Calculated properties

At the hybrid DFT (HSE06) level, a neutral O interstitial in Sn4GeTe5 (C2/m) (30-atom cell, from the pure elements) (remark: doubtful: it includes the strain energy of another functional's geometry) shows an E_f of -0.63 eV.
According to DFT (PBEsol), a neutral In-on-Al antisite in In5Al2As7 (I-4m2) (28-atom cell, from the pure elements) has an E_f of 0.43 eV.
According to DFT (r2SCAN), a neutral O vacancy (site 1 of 4) in NaNbO3 (Pmc21) (40-atom cell, from the pure elements) (remark: doubtful: a label or description may not fit the structure that was computed) has an E_f of 5.85 eV.
According to hybrid DFT (HSE06), a neutral titanium monovacancy (13-fold site) in Ti6NiAl2 (P-62m) (27-atom cell, from the pure elements) (remark: doubtful: it includes the strain energy of another functional's geometry) has an E_f of 2.80 eV.
At the r2SCAN+SOC level, a neutral magnesium antisite on the gallium site in MgPd5Ga2 (I4/mmm) (32-atom cell, from the pure elements) shows an E_f of -0.07 eV.
According to r2SCAN+rVV10, a neutral Se vacancy (site 3 of 7) in TaMo3Se7Te (Cm) (24-atom cell, from the pure elements) has an E_f of 3.17 eV.
At the OFR2 level, a neutral platinum antisite on the aluminum site (site 4 of 4) in TiWPt2Al4 (Pmm2) (32-atom cell, from the pure elements) (remark: doubtful: it includes the strain energy of another functional's geometry) shows an E_f of 0.52 eV.
At the DFT (r2SCAN) level, a neutral platinum antisite on the europium site in EuPtSi (P213) (24-atom cell, from the pure elements) shows an E_f of 2.70 eV.
According to PET-OMAD-S (machine-learned potential), a neutral zirconium antisite on the ruthenium site in ScZrRu2 (Fm-3m) (32-atom cell, from the pure elements) has an E_f of 2.25 eV.
According to r2SCAN+rVV10, a neutral tin monovacancy (site 1 of 5) in Sn7Ge2Si7 (P2) (32-atom cell, from the pure elements) (remark: doubtful: it includes the strain energy of another functional's geometry) has an E_f of 2.09 eV.
At the SG4 level, a neutral Zr-on-Tl antisite in TlCuZrSe3 (Cmcm) (36-atom cell, from the pure elements) (remark: doubtful: it includes the strain energy of another functional's geometry) shows an E_f of -0.24 eV.
At the vdW-DF-cx level, a neutral selenium interstitial in WVS3Se (P3m1) (36-atom cell, from the pure elements) (remark: doubtful: it includes the strain energy of another functional's geometry) shows an E_f of 1.58 eV.